First-principles data

Q: What does PBE0-D3(BJ)//ωB97X-D3(BJ) give for the gas-phase dissociative electron attachment e⁻ + Mo(Me-amd)2 → Mo(Me-amd) + Me-amd⁻ (Me-amd: N,N'-dimethylacetamidinato) (remark: not checked against measurements)?
A: The thermodynamic threshold energy at 0 K is 3.16 eV.

Q: What does PBE0-D3(BJ)//ωB97X-D3(BJ) give for the gas-phase ion-pair formation e⁻ + PMe2(OtBu) → PMe2⁻ + OtBu⁺ (rearranged) + e⁻ (remark: not checked against measurements)?
A: The thermodynamic threshold energy at 0 K is 8.90 eV.

Q: What does PBE0-D3(BJ)//ωB97X-D3(BJ) give for the TaO$_{2}$⁻ + OH channel of dissociative attachment to TaO$_{2}$(OH) in the gas phase (remark: not checked against measurements)?
A: The thermodynamic threshold energy at 0 K is 2.74 eV.

Task: estimate the CCSD(T)//ωB97X-D3(BJ) result for the gas-phase dissociative ionization e⁻ + MoSCl → MoS⁺ + Cl + 2 e⁻ (remark: not checked against measurements; some of this molecule's thresholds have a large triples correction; spin-contaminated).
Answer: thermodynamic threshold energy at 0 K 11.76 eV

Task: estimate the ωB97M-V//ωB97X-D3(BJ) result for the polar dissociation of an isolated InH(OH)$_{2}$ molecule to In(OH)$_{2}$⁺ and H⁻ by electron impact (remark: not checked against measurements).
Answer: thermodynamic threshold energy at 0 K 9.86 eV

Task: estimate the B2GP-PLYP-D3(BJ)//ωB97X-D3(BJ) result for dissociative electron capture by gaseous GeH(CF$_{3}$) to give Ge(CF$_{3}$)⁻ and atomic hydrogen (remark: not checked against measurements).
Answer: thermodynamic threshold energy at 0 K 1.12 eV

Q: What does ωB97M-V//ωB97X-D3(BJ) give for the polar dissociation of an isolated AuI$_{2}$ molecule to AuI⁺ and I⁻ by electron impact (remark: not checked against measurements)?
A: The thermodynamic threshold energy at 0 K is 7.61 eV.

Q: What does B2GP-PLYP-D3(BJ)//ωB97X-D3(BJ) give for the gas-phase dissociative ionization e⁻ + YCl2(OMe) → YCl(OMe)⁺ + Cl + 2 e⁻ (remark: not checked against measurements)?
A: The thermodynamic threshold energy at 0 K is 11.24 eV.

Task: estimate the B2GP-PLYP-D3(BJ)//ωB97X-D3(BJ) result for the polar dissociation of an isolated WO$_{2}$Br$_{2}$ molecule to WO$_{2}$Br⁺ and Br⁻ by electron impact (remark: not checked against measurements).
Answer: thermodynamic threshold energy at 0 K 10.02 eV

Q: What does PBE0-D3(BJ)//ωB97X-D3(BJ) give for the gas-phase ion-pair formation e⁻ + TiCl(OMe)2 → TiCl(OMe)⁺ + OCH3⁻ + e⁻ (remark: not checked against measurements)?
A: The thermodynamic threshold energy at 0 K is 10.19 eV.

Task: estimate the r2SCAN-D4//ωB97X-D3(BJ) result for the gas-phase dissociative electron attachment e⁻ + Sn(iPr)(NMe2)3 → Sn(iPr)(NMe2)2⁻ + NMe2 (remark: not checked against measurements).
Answer: thermodynamic threshold energy at 0 K 0.21 eV

Task: estimate the ωB97M-V//ωB97X-D3(BJ) result for the polar dissociation of an isolated SeO$_{2}$Br molecule to SeOBr⁺ and O⁻ by electron impact (remark: not checked against measurements).
Answer: thermodynamic threshold energy at 0 K 10.29 eV

Task: estimate the r2SCAN-D4//ωB97X-D3(BJ) result for the gas-phase dissociative ionization e⁻ + ReO3H → ReO2H + O⁺ + 2 e⁻ (remark: not checked against measurements; a ground state's spin is unsure).
Answer: thermodynamic threshold energy at 0 K 20.67 eV

Task: estimate the ωB97M-V//ωB97X-D3(BJ) result for the gas-phase dissociative ionization e⁻ + CuCl(C2Me2) → Cu(C2Me2)⁺ + Cl + 2 e⁻ (C2Me2: 2-butyne) (remark: not checked against measurements).
Answer: thermodynamic threshold energy at 0 K 10.66 eV

Q: What does PBE0-D3(BJ)//ωB97X-D3(BJ) give for the dipolar dissociation (DD) channel e⁻ + CF$_{3}$OCF=CF$_{2}$ → F⁻ + [CF$_{3}$OCCF$_{2}$]⁺ + e⁻ (gas phase) (parent molecule: perfluoro(methyl vinyl ether)) (remark: not checked against measurements)?
A: The thermodynamic threshold energy at 0 K is 10.87 eV.

Task: estimate the B2GP-PLYP-D3(BJ)//ωB97X-D3(BJ) result for the gas-phase reaction e + SnO$_{2}$ → SnO + O⁺ + 2e (remark: not checked against measurements).
Answer: thermodynamic threshold energy at 0 K 15.98 eV

Task: estimate the CCSD(T)//ωB97X-D3(BJ) result for the gas-phase ion-pair formation e⁻ + BMe(NH2) → BMe⁺ + NH2⁻ + e⁻ (remark: not checked against measurements).
Answer: thermodynamic threshold energy at 0 K 12.58 eV

Task: estimate the PBE0-D3(BJ)//ωB97X-D3(BJ) result for the TiF$_{2}$ + O⁻ channel of DEA to gaseous TiOF$_{2}$ (remark: not checked against measurements).
Answer: thermodynamic threshold energy at 0 K 5.12 eV

Q: What does PBE0-D3(BJ)//ωB97X-D3(BJ) give for the gas-phase reaction e + BHF$_{2}$ → BHF + F⁺ + 2e (remark: not checked against measurements)?
A: The thermodynamic threshold energy at 0 K is 24.66 eV.

Q: What does B2GP-PLYP-D3(BJ)//ωB97X-D3(BJ) give for the gas-phase ion-pair formation e⁻ + InEtCl → InEt⁺ + Cl⁻ + e⁻ (remark: not checked against measurements)?
A: The thermodynamic threshold energy at 0 K is 6.21 eV.

Q: What does ωB97M-V//ωB97X-D3(BJ) give for the gas-phase dissociative electron attachment e⁻ + SnMe(vinyl) → SnMe + C2H3⁻ (remark: not checked against measurements)?
A: The thermodynamic threshold energy at 0 K is 2.08 eV.

Task: estimate the ωB97M-V//ωB97X-D3(BJ) result for the gas-phase dissociative electron attachment e⁻ + GeCl(NH2)3 → GeCl(NH2)2 + NH2⁻ (remark: not checked against measurements).
Answer: thermodynamic threshold energy at 0 K 3.02 eV

Q: What does PBE0-D3(BJ)//ωB97X-D3(BJ) give for e + NbO$_{2}$Cl → Cl + NbO$_{2}$+ + 2e (dissociative ionization, gas phase) (remark: not checked against measurements)?
A: The thermodynamic threshold energy at 0 K is 12.56 eV.

Q: What does B2GP-PLYP-D3(BJ)//ωB97X-D3(BJ) give for the gas-phase ion-pair formation e⁻ + HfCl3(OMe) → HfCl2(OMe)⁺ + Cl⁻ + e⁻ (remark: not checked against measurements)?
A: The thermodynamic threshold energy at 0 K is 8.90 eV.